Simulation summary

Calculations on the isolated neutral Ag–Hg diatomic system (lowest electronic state found, spin-unrestricted) with scalar-relativistic r2SCAN yield a number of spin-up minus spin-down electrons with the atoms 1 Å apart of 3, a number of spin-up minus spin-down electrons with the atoms 1.1 Å apart of 3, a number of spin-up minus spin-down electrons with the atoms 1.2 Å apart of 3, a number of spin-up minus spin-down electrons with the atoms 1.3 Å apart of 1, a number of spin-up minus spin-down electrons with the atoms 1.4 Å apart of 1 and a number of spin-up minus spin-down electrons with the atoms 1.5 Å apart of 1.
With scalar-relativistic r2SCAN, we obtain for an isolated pair of neutral S and Y atoms (lowest electronic state found, spin-unrestricted) a number of spin-up minus spin-down electrons with the atoms 0.5 Å apart of 1, a number of spin-up minus spin-down electrons with the atoms 0.6 Å apart of 1, a number of spin-up minus spin-down electrons with the atoms 0.7 Å apart of 1, a number of spin-up minus spin-down electrons with the atoms 0.8 Å apart of 1, a number of spin-up minus spin-down electrons with the atoms 0.9 Å apart of 1 and a number of spin-up minus spin-down electrons with the atoms 1 Å apart of 3.
With scalar-relativistic Hartree-Fock, we obtain for the isolated neutral P–V diatomic system (lowest electronic state found, spin-unrestricted) (remark: unlike r2SCAN's) a number of spin-up minus spin-down electrons with the atoms 0.35 Å apart of 2, a number of spin-up minus spin-down electrons with the atoms 0.4 Å apart of 2, a number of spin-up minus spin-down electrons with the atoms 0.8 Å apart of 4 and a number of spin-up minus spin-down electrons with the atoms 1.5 Å apart of 4.
With scalar-relativistic Hartree-Fock, we obtain for the isolated neutral Ca–W diatomic system (lowest electronic state found, spin-unrestricted) (remark: unlike r2SCAN's) a number of spin-up minus spin-down electrons with the atoms 2.4 Å apart of 4 and a number of spin-up minus spin-down electrons with the atoms 2.6 Å apart of 4.